Calculated properties

Crystal; System; Functional; Remark; Transition level above valence band of GaN (+1/-1) [eV]
S substituting for N near the SiO₂/GaN interfaces on both polar faces; 3.9 Å from the SiO₂/Ga-face GaN(0001) interface (interface 1), on the GaN side; TASK; "one site in one model; the same calculation in HSE06 missed its lab check"; 2.86